wurtzite-structure (B4) CoO(0001) with 5.7 bridging OH per nm², standing in for the native oxide of cobalt, tricarbonyl(trimethylenemethane)ruthenium adsorbed on a full inhibitor layer of aniline (bound by aniline + OH* → C6H6N* + H2O; 3.6 per nm²), less one molecule per cell,, 1.40 nm² supercell / r2SCAN+rVV10 (remark: not checked against measurements) / adsorption energy for molecular (undissociated) adsorption, negative if favourable -0.69 eV
bare Ru(0001), reaction Ru(EtCp)2 → C14H17Ru* + H* (by C-H scission; Ru(EtCp)2 = bis(ethylcyclopentadienyl)ruthenium) at a full inhibitor layer of benzoic acid (bound by PhCOOH → C7H5O2* + ½ H2; 1.9 per nm²), less one molecule per cell,, 1.57 nm² cell, gas at 10 Pa / transition-state theory on rev-vdW-DF2//r2SCAN+rVV10 (remark: not checked against measurements; an unconfirmed saddle; no path to this product was searched; the inhibitors move aside, over an unknown barrier; with estimated vibrations) / lg(r_net / s⁻¹) per site, competing pathways excluded, T = 150 °C 1.3 / lg(r_net / s⁻¹) per site, competing pathways excluded, T = 250 °C 3.5 / lg(r_net / s⁻¹) per site, competing pathways excluded, T = 350 °C 4.1
amorphous Si2N2O with 1.7 NH2, 3.4 OH and 3.4 NH per nm², reaction O-H* + Ru(PhEt)(Et-chd) → O-Ru(Et-chd)(PhEt·H)* (Ru(PhEt)(Et-chd) = (1-ethyl-1,4-cyclohexadiene)(ethylbenzene)ruthenium), 1.18 nm² cell, gas at 10 Pa / transition-state theory on optB88-vdW//r2SCAN+rVV10 (remark: r2SCAN+rVV10 missed its lab check on sticking probabilities; a higher saddle may lie on the way; a lower path may exist; an unconfirmed saddle; crowded by its periodic images; from a constrained structure, not a true saddle; its edge-sharing tetrahedra may be unusually reactive; one patch of a glass that a learned potential made; the slab has a lower form; with estimated vibrations) / log10(k/s⁻¹) from the adsorbed state at 250 °C -1.7
hydroxyl-covered (-111) face of monoclinic-phase HfO2 with 2.3 singly coordinated and 2.3 bridging OH species per nm², reaction C3H9OSi* + H* → C3H10OSi at a full inhibitor layer of (dimethylamino)trimethylsilane (bound by SiMe3(NMe2) + H* → SiC3H9* + C2H7N; 3.1 per nm²), 1.31 nm² supercell / rev-vdW-DF2//r2SCAN+rVV10 (remark: r2SCAN+rVV10 missed its lab check on layers' densities and losses) / ΔE_rxn (adsorbed products) 0.58 eV / E_rxn, separated final state 1.66 eV / ΔE_des (gaseous product) 1.08 eV
bare NiSi(010) slab cut from the Pnma cell with b as its shortest edge, reaction MoO2Cl2 → MoO2Cl* + Cl* at a full inhibitor layer of butanethiol (bound by BuSH → C4H9S* + H*; 4.4 per nm²), less one molecule per cell,, lateral cell area 1.13 nm², under 10 Pa of gas / transition-state theory on rev-vdW-DF2//r2SCAN+rVV10 (remark: not checked against measurements; from a constrained structure, not a true saddle; the reference layer relaxed to a lower form; the slab has a lower form; the top may be a constrained point on the way into the layer; with estimated vibrations) / lg(r_net / s⁻¹) per site, competing pathways excluded, T = 250 °C 1.5 / lg(r_net / s⁻¹) per site, competing pathways excluded, T = 400 °C 1.1 / lg(r_net / s⁻¹) per site, competing pathways excluded, T = 550 °C -0.5
TiN(111), with a full layer of O in the places of the next N, and H on one O in three, carrying the product of O-H* + MoCp2H2 → O-MoH(C5H5)2* + H2, H2 adsorbed, 0.93 nm² supercell / r2SCAN+rVV10 (remark: not checked against measurements; the precursor's own reaction is doubtful; the reference surface relaxed to a lower form) / adsorption energy for molecular (undissociated) adsorption, negative if favourable -0.12 eV
amorphous SiO2 with 4.1 OH per nm², dicobalt hexacarbonyl tert-butylacetylene adsorbed on a full inhibitor layer of (dimethylamino)trimethylsilane (bound by SiMe3(NMe2) + H* → SiC3H9* + C2H7N; 2.8 per nm²), 1.45 nm² cell / transition-state theory on r2SCAN+rVV10 (remark: not checked against measurements; one patch of a glass that a learned potential made; the slab has a lower form; with estimated vibrations) / base-10 logarithm of the rate constant for desorption of the intact molecule in s⁻¹ at 150 °C 12.7
bare Cu(111), reaction [C2H3O2]* + Hf(OiPr)4 → OiPr* + [C2H3O2]Hf(OiPr)3* (Hf(OiPr)4 = tetraisopropoxohafnium) at a full inhibitor layer of acetic acid (bound by AcOH → C2H3O2* + ½ H2; 6.7 per nm²), less one molecule per cell,, 1.48 nm² cell / rev-vdW-DF2//r2SCAN+rVV10 (remark: not checked against measurements) / ΔEr for forming the adsorbed products from the non-interacting reactants -0.52 eV
Si(100) (2×1) reconstructed surface with every dimer atom capped by one H, reaction Mo(NtBu)2(NMe2)2 → MoC12H30N4(H)* (in which the surface's Si-H bond parts, with what it took from the surface in brackets; Mo(NtBu)2(NMe2)2 = bis(tert-butylimido)bis(dimethylamido)molybdenum), lateral cell area 2.36 nm², under 10 Pa of gas / transition-state theory on ωB97M-V//r2SCAN+rVV10 (remark: r2SCAN+rVV10 missed its lab check on sticking probabilities; from a constrained structure, not a true saddle; other bonds change too; the product can fall back, so it assumes a further step that takes 1 s; with estimated vibrations) / lg(r_net / s⁻¹) per site, competing pathways excluded, T = 150 °C -7.4 / lg(r_net / s⁻¹) per site, competing pathways excluded, T = 250 °C -9.0 / lg(r_net / s⁻¹) per site, competing pathways excluded, T = 350 °C -10.0 / lg(r_net / s⁻¹) per site, competing pathways excluded, T = 450 °C -10.7
bare W(110), reaction Hf(NEtMe)4 → C12H31HfN4* + H* (by C-H scission; Hf(NEtMe)4 = tetrakis(ethylmethylamido)hafnium) at a full inhibitor layer of butanethiol (bound by BuSH → C4H9S* + ½ H2; 6.1 per nm²), less one molecule per cell,, 1.48 nm² cell / rev-vdW-DF2//r2SCAN+rVV10 (remark: not checked against measurements; a higher saddle may lie on the way; the reference layer relaxed to a lower form) / ΔETS (vs. separated reactants) 2.04 eV / activation barrier relative to the adsorbed state 2.66 eV / change in transition-state energy due to the inhibitor (inhibited − uninhibited, most favorable site on each) 4.86 eV
amorphous Ta2O5 with 4.7 OH per nm² after RuCp2 chemisorption by O-H* + RuCp2 → O-Ru(C5H5)* + CpH, reaction Ru(C5H5)* + H2 → RuH(C5H5)* + H* (with that H on an atom that held the fragment), 1.27 nm² supercell / rev-vdW-DF2//r2SCAN+rVV10 (remark: not checked against measurements; one patch of a glass that a learned potential made; the slab has a lower form) / ΔETS (vs. separated reactants) 0.79 eV / ΔEr for forming the adsorbed products from the non-interacting reactants 0.00 eV
model Ru native oxide: disordered RuO2 overlayer on Ru(0001), 3.8 OH per nm², tetrakis(dimethylamido)molybdenum adsorbed, 1.57 nm² supercell / transition-state theory on r2SCAN+rVV10 (remark: not checked against measurements; includes a change of the surface's moments; includes a rearrangement of the surface; one patch of a glass that a learned potential made) / Arrhenius desorption activation energy of the intact molecule at 250 °C 3.65 eV / log10 of the prefactor of molecular desorption in s⁻¹ at 250 °C 21.8 / base-10 logarithm of the rate constant for desorption of the intact molecule in s⁻¹ at 150 °C -21.8 / base-10 logarithm of the rate constant for desorption of the intact molecule in s⁻¹ at 250 °C -13.4 / base-10 logarithm of the rate constant for desorption of the intact molecule in s⁻¹ at 350 °C -7.8 / base-10 logarithm of the rate constant for desorption of the intact molecule in s⁻¹ at 450 °C -3.8
Ru(EtCp)(NC4H4)-exposed amorphous TiO2 (4.1 OH·nm⁻²) carrying O-Ru(EtCp)* from reaction with O-H*, with pyrrole released, reaction Ru(EtCp)* + H2 → RuH* + EtCpH, lateral cell area 1.46 nm², under 10 Pa of gas / transition-state theory on rev-vdW-DF2//r2SCAN+rVV10 (remark: not checked against measurements; from a constrained structure, not a true saddle; one patch of a glass that a learned potential made; with estimated vibrations) / kB T² d ln k/dT for the reaction from the adsorbed state at 250 °C 1.57 eV / log10(k/s⁻¹) from the adsorbed state at 250 °C -0.7 / lg of the reactive collision probability at the surface at 250 °C -15.2
monoclinic ZrO2(-111), hydroxylated (4.5 bridging OH per nm²), reaction O-H* + Ru(C6H6)(chd) → O-Ru(C6H6)(chd·H)* (Ru(C6H6)(chd) = (benzene)(1,3-cyclohexadiene)ruthenium), 1.33 nm² supercell / rev-vdW-DF2//r2SCAN+rVV10 (remark: not checked against measurements) / ΔEr for forming the adsorbed products from the non-interacting reactants 0.18 eV
H/Si0.5Ge0.5(100)-(2×1) (two H per dimer, one on each atom), reaction Si-H* + Hf(NMe2)4 → Si-NMe2* + HfH(NMe2)3 (Hf(NMe2)4 = tetrakis(dimethylamido)hafnium), 1.22 nm² supercell / optB88-vdW//r2SCAN+rVV10 (remark: not checked against measurements; one random arrangement of the alloy) / ΔEr for forming the adsorbed products from the non-interacting reactants -0.30 eV / ΔE_des (gaseous product) 0.64 eV
bare Mo(110) versus amorphous HfO2 with 6.7 OH per nm², initial uptake of MoOCl4 with no inhibitor, precursor at 10 Pa / transition-state theory on r2SCAN+rVV10 (no better than guessing on published processes) (remark: this method missed its lab check on sticking probabilities; first steps on ideal surfaces, not a film's selectivity; one patch of a glass that a learned potential made; this approach missed its lab check on selectivity; uptake on HfO2 may be too low; uptake on Mo(110) may be too high) / log10[uptake rate on Mo(110) / uptake rate on HfO2] at 250 °C 1.5 / log10[uptake rate on Mo(110) / uptake rate on HfO2] at 400 °C 2.1 / log10[uptake rate on Mo(110) / uptake rate on HfO2] at 550 °C 3.2
hydroxylated rutile SnO2(110) carrying 4.7 terminal OH per nm² and 4.7 bridging OH per nm², reaction O-H* + HfCp(NMe2)3 → O-Hf(NMe2)3* + CpH (with further changes of bonds; HfCp(NMe2)3 = (cyclopentadienyl)tris(dimethylamido)hafnium), lateral cell area 1.29 nm², under 10 Pa of gas / transition-state theory on optB88-vdW//r2SCAN+rVV10 (remark: r2SCAN+rVV10 missed its lab check on sticking probabilities; a higher saddle may lie on the way; a lower path may exist; an electron probably moves on adsorption; other bonds change too; sensitive to the slab's thickness; with estimated vibrations) / lg(r_net / s⁻¹) per site, competing pathways excluded, T = 150 °C -3.5 / lg(r_net / s⁻¹) per site, competing pathways excluded, T = 250 °C -3.7 / lg(r_net / s⁻¹) per site, competing pathways excluded, T = 350 °C -3.9 / lg(r_net / s⁻¹) per site, competing pathways excluded, T = 450 °C -3.9
β-Si3N4(0001) with 6.0 Si-H and 6.0 NH per nm², reaction N-H* + Hf(NMe2)4 → N-Hf(NMe2)3* + HNMe2 (Hf(NMe2)4 = tetrakis(dimethylamido)hafnium), 1.50 nm² cell / HSE06-D3(BJ)//r2SCAN+rVV10 (remark: not checked against measurements) / ΔEr for non-interacting reactants going to non-interacting products -0.55 eV / ΔE, separated reactants → separated products, annealed surface -0.86 eV
amorphous Al2O3 with 7.2 OH per nm² after the reaction O-H* + Ru(C6H6)(chd) → O-Ru(C6H6)(chd·H)*, reaction Ru(C6H6)(chd·H)* + H2 → Ru(chd·H)(H2)* + C6H6 (with the co-reactant's H-H bond parted), 1.11 nm² supercell / r2SCAN+rVV10 (remark: one patch of a glass that a learned potential made; the slab has a lower form) / lower bound on the magnitude of the imaginary vibrational frequency at the transition state 198 cm-1 / zero-point energy correction to the transition-state energy relative to the separated reactants 0.08 eV
bare Mo(110), reaction [C4H9O3P]H* + MoF6 → [C4H9O3P]MoF5* + HF at a full inhibitor layer of butylphosphonic acid (bound by BuPO3H2 → PC4H10O3* + ½ H2; 5.9 per nm²), 1.54 nm² cell, gas at 10 Pa / transition-state theory on r2SCAN+rVV10 (remark: not checked against measurements; each molecule is taken to wait as the bound ion; from a constrained structure, not a true saddle; its electronic state is in doubt; the adsorbed precursor is ionized, so this holds only at about one per cell; with estimated vibrations) / kB T² d ln k/dT for the reaction from the adsorbed state at 400 °C 4.29 eV / log₁₀ of the Arrhenius prefactor for the surface reaction starting from the adsorbed state, in s⁻¹, at 400 °C 12.3 / log10(k/s⁻¹) from the adsorbed state at 400 °C -19.8
clean C54-TiSi2(001), H2 adsorbed on a full inhibitor layer of ethanol (bound by EtOH → C2H5O* + H*; 5.1 per nm²), lateral cell area 1.57 nm², under 10 Pa of gas / transition-state theory on r2SCAN+rVV10 (remark: this method missed its lab check on layers' densities and losses; the reference surface relaxed to a lower form; the slab has a lower form) / log10 of the equilibrium site occupancy (fraction of sites) by the intact molecule at 250 °C, neglecting reactions -6.3
bare cubic TaN(100), distorted, HfCl4 adsorbed on a full inhibitor layer of (dimethylamino)trimethylsilane (bound by SiMe3(NMe2) → SiC5H14N* + ½ H2; 1.9 per nm²), 1.54 nm² cell / transition-state theory on optB88-vdW//r2SCAN+rVV10 (remark: not checked against measurements; its electronic state is in doubt; the ideal slab's distortion is peculiar to this cell; with estimated vibrations) / Arrhenius desorption activation energy of the intact molecule at 250 °C 2.37 eV / base-10 logarithm of the rate constant for desorption of the intact molecule in s⁻¹ at 150 °C -10.2 / base-10 logarithm of the rate constant for desorption of the intact molecule in s⁻¹ at 250 °C -4.8 / base-10 logarithm of the rate constant for desorption of the intact molecule in s⁻¹ at 350 °C -1.2
Mo native oxide, modeled as a-MoO3 with 4.1 OH/nm², reaction [C2H3O2]* + MoO2Cl2 → Cl* + [C2H3O2]MoO2Cl* at a full inhibitor layer of acetic acid (bound by AcOH + OH* → C2H3O2* + H2O; 4.1 per nm²), less one molecule per cell,, 1.46 nm² supercell / r2SCAN+rVV10 (remark: not checked against measurements; a structure isn't fully relaxed; one patch of a glass that a learned potential made; the reference layer relaxed to a lower form) / ΔEr for forming the adsorbed products from the non-interacting reactants -0.70 eV
bare Pt(111), reaction MoCl5 → MoCl4* + Cl* at a full inhibitor layer of butanal (bound by butanal → C4H7O* + ½ H2; 5.4 per nm²), 1.67 nm² cell / rev-vdW-DF2//r2SCAN+rVV10 (remark: not checked against measurements; the inhibitors move aside, over an unknown barrier; the reference layer relaxed to a lower form) / ΔETS (vs. separated reactants) 1.10 eV / change in transition-state energy due to the inhibitor (inhibited − uninhibited, most favorable site on each) 3.46 eV
clean (111) surface of iridium, tetrakis(dimethylamido)hafnium adsorbed on a full inhibitor layer of (dimethylamino)trimethylsilane (bound by SiMe3(NMe2) → SiC5H14N* + ½ H2; 1.9 per nm²), lateral cell area 1.59 nm², under 10 Pa of gas / transition-state theory on rev-vdW-DF2//r2SCAN+rVV10 (remark: not checked against measurements; with estimated vibrations) / log10 of the equilibrium site occupancy (fraction of sites) by the intact molecule at 250 °C, neglecting reactions -9.2